r2SCAN+rVV10 run on Ge3AsP2 (space group C2/m), at 600 K finished: frequency at 50% cumulative lattice thermal conductivity = 55 cm^-1, frequency at 90% cumulative lattice thermal conductivity = 131 cm^-1
DFT-r2SCAN run on CuAlGeSe4 (space group I-4), at 300 K finished: frequency at 50% cumulative lattice thermal conductivity = 39 cm^-1, frequency at 90% cumulative lattice thermal conductivity = 61 cm^-1
DFT-r2SCAN run on CoSF (space group P2/m), at 300 K finished: frequency at 50% cumulative lattice thermal conductivity = 90 cm^-1, frequency at 90% cumulative lattice thermal conductivity = 210 cm^-1
r2SCAN+rVV10 run on BaGa2GeSe6 (space group P1), at 600 K finished: frequency at 50% cumulative lattice thermal conductivity = 28 cm^-1, frequency at 90% cumulative lattice thermal conductivity = 110 cm^-1
DFT-r2SCAN run on Ca2Sn3O8 (space group C2/m), at 300 K finished: frequency at 50% cumulative lattice thermal conductivity = 66 cm^-1, frequency at 90% cumulative lattice thermal conductivity = 156 cm^-1
DFT-r2SCAN run on monoclinic zinc metasilicate pyroxene, at 300 K finished: frequency at 50% cumulative lattice thermal conductivity = 76 cm^-1, frequency at 90% cumulative lattice thermal conductivity = 418 cm^-1
r2SCAN+rVV10 run on potassium magnesium tin sulfide K₂MgSn₂S₆ (space group C2/m), at 600 K finished: frequency at 50% cumulative lattice thermal conductivity = 48 cm^-1, frequency at 90% cumulative lattice thermal conductivity = 159 cm^-1
DFT-r2SCAN run on Be₂SeS (space group I4̄2d), at 300 K finished: frequency at 50% cumulative lattice thermal conductivity = 68 cm^-1, frequency at 90% cumulative lattice thermal conductivity = 154 cm^-1
r2SCAN+U run on iron palladium platinum oxide FePdPt₂O₆ (space group Cmmm), at 600 K finished: frequency at 50% cumulative lattice thermal conductivity = 83 cm^-1, frequency at 90% cumulative lattice thermal conductivity = 211 cm^-1
DFT-r2SCAN run on Li2MgSiO4 (space group P21/c), at 300 K finished: frequency at 50% cumulative lattice thermal conductivity = 82 cm^-1, frequency at 90% cumulative lattice thermal conductivity = 182 cm^-1
DFT-r2SCAN run on C15 TaCr₂, at 600 K finished: frequency at 50% cumulative lattice thermal conductivity = 68 cm^-1, frequency at 90% cumulative lattice thermal conductivity = 279 cm^-1
r2SCAN+rVV10 run on indium aluminum antimonide InAl₃Sb₄ (space group P4̄3m), at 600 K finished: frequency at 50% cumulative lattice thermal conductivity = 37 cm^-1, frequency at 90% cumulative lattice thermal conductivity = 91 cm^-1